{"compound": "the reaction Al(CH3)2ClI* → Al(CH3)2Cl* + I* on Al-terminated Al3Ta(110)", "method": "r2SCAN+rVV10//rev-vdW-DF2", "remark": "this method puts whole depositions too far uphill", "reaction energy at infinite separation of the adsorbed species [eV]": -0.49}